With GGA-PBE, we obtain for tetragonal SrCuNiAs₂ (I4̄m2) (ε_biax = +2.25% in the (110) plane, all other strains zero) a N(E) within ~0.2 eV of EF of 0.500 states/eV per atom. Calculations on orthorhombic VMo₂Si₆ (Fmmm) with TPSS yield a N(E) within ~0.2 eV of EF of 0.349 states/eV per atom. With revTPSS, we obtain for monoclinic TiTaVSi₆ (P2) (ε_[010] = +1%, uniaxial) a N(E) within ~0.2 eV of EF of 0.301 states/eV per atom. With rev-vdW-DF2, we obtain for trigonal AlBCTe (P3m1) a N(E) within ~0.2 eV of EF of 0.282 states/eV per atom and an average band velocity magnitude at EF of 9.737 10⁵ m/s. Calculations on TaP (P-6m2) (on the lattice of MoP) with GGA-PBE yield a N(E) within ~0.2 eV of EF of 0.153 states/eV per atom and an average band velocity magnitude at EF of 4.526 10⁵ m/s. Calculations on PbCdTe2 (P-6m2) with DFT-LDA yield a N(E) within ~0.2 eV of EF of 0.057 states/eV per atom. With GGA-PBEsol, we obtain for rhombohedral Sn₂Si₃C₂Ge₃ (R3m) (ε_biax = +2.4% in the (0001) plane, all other strains zero) a N(E) within ~0.2 eV of EF of 0.129 states/eV per atom, a strain energy per atom of 12.11 meV atom⁻¹ and a mean in-plane normal stress in the tension-positive convention of 4.165 GPa. With DFT-LDA, we obtain for hexagonal RbLi₄La (P6/mmm) a N(E) within ~0.2 eV of EF of 0.872 states/eV per atom.